Calculated properties

| Crystal | Space group | Functional | Formation energy [eV/atom] |
|---|---|---|---|
| BaTi6O12 | I4/m | r2SCAN+U | -3.32 |